Computed values

When LiCa2AlSi2 (Pmc21) is calculated with r2SCAN meta-GGA, the magnetic moment is 0.00 μB per atom.